Within PBE, Co5Li5B2 in F-43m is found to have a largest atomic spin magnetic moment of 1.450 μB. PdCuNa4F8 in P-1 (biaxial ε∥ = +2.4%, (001) plane) was studied in HSE06, where its largest atomic spin magnetic moment equals 0.811 μB. Cd2MnSeTe2 in Imm2 (-3% biaxial strain in the (001) plane, other dimensions held) was studied in HSE06, where its largest atomic spin magnetic moment equals 4.435 μB. TiNbHf2O8 in P-42m (uniaxial [001] strain of +1.6%) was studied in r2SCAN, where its largest atomic spin magnetic moment equals 0.783 μB. Ag12NiGd in Fm-3c was studied in PBE+U, where its largest atomic spin magnetic moment equals 7.000 μB. Mn5VP4 in Cmc21 was studied in PBE, where its largest atomic spin magnetic moment equals 2.510 μB. FeMn3Na4O8 in P2/m was studied in PBE+U, where its largest atomic spin magnetic moment equals 4.260 μB. Sn5Co2Y3Ge2 in Cmmm was studied in PBE, where its largest atomic spin magnetic moment equals 0.000 μB.